First-principles data

1. Rh(acac)(cod) adsorbed on Rh(211), acac: acetylacetonate, cod: 1,5-cyclooctadiene: optB88-vdW//rev-vdW-DF2 (remark: the same calculation in rev-vdW-DF2 missed its lab check) chemisorption or physisorption energy (negative if bound) -3.45 eV
2. Zr(NMe2)4 adsorbed on bare monoclinic HfO2(001), coverage 0.95 per nm², intact: r2SCAN+rVV10 (remark: not checked against measurements; partly dissociated, with a bond stretched by over 18%; the clean slab may have lower forms) E_slab+ads − E_slab − E_ads,free -5.15 eV
3. IrCp(CO)2 adsorbed on Ir(211) precovered with 7.7 O per nm², 1.82 nm² cell: rev-vdW-DF2 (remark: this method missed its lab check on clean surfaces; an adsorbed state may be short-lived) chemisorption or physisorption energy (negative if bound) -2.13 eV
4. Al[N(CH3)2]3 adsorbed on NiAl(100) terminated by a layer of Al atoms: rev-vdW-DF2 (remark: this method missed its lab check) chemisorption or physisorption energy (negative if bound) -3.40 eV, energy of formation from Al(s), CH4(g), NH3(g) and H2(g) 1.57 eV
5. Al(CH3)3 adsorbed on Ru(0001) with an Cl precoverage of 5.9 nm⁻², 1.02 nm² cell: optB88-vdW//rev-vdW-DF2 (remark: the same calculation in rev-vdW-DF2 missed its lab check on clean surfaces) chemisorption or physisorption energy (negative if bound) -1.27 eV
6. InMe3 adsorbed on fluorinated MgO(111), with 13.1 bridging F per nm², coverage 1.09 per nm², intact: HSE06-D3//r2SCAN+rVV10 (remark: not checked against measurements) E_slab+ads − E_slab − E_ads,free -0.68 eV
7. SiMe3(NMe2) adsorbed on GaN(10-10), with one NH2 on each top Ga and one H on each top N, coverage 1.01 per nm², intact: rev-vdW-DF2//r2SCAN+rVV10 (remark: not checked against measurements) E_slab+ads − E_slab − E_ads,free -0.51 eV
8. Hf(NMe2)4 adsorbed on β-Si3N4(0001) with 6.0 Si-H and 6.0 NH per nm², coverage 0.67 per nm², intact: RPBE-D3//r2SCAN+rVV10 (remark: not checked against measurements) E_slab+ads − E_slab − E_ads,free -0.85 eV